Al2CdTe4 (P-42m) | PET-MAD-S 1.6 (machine-learned potential) | G_Hill: 16.54 GPa | E_VRH: 42.48 GPa | elastic stiffness c11: 49.59 GPa | elastic stiffness c12: 32.28 GPa | elastic stiffness c13: 23.57 GPa | elastic stiffness c33: 41.60 GPa